DFT results

intermetallic AuCuIn8 (No. 21), (010) surface plane, 18.3 Å slab | PET-OMAD-S (machine-learned potential) | surface energy: 0.48 J/m²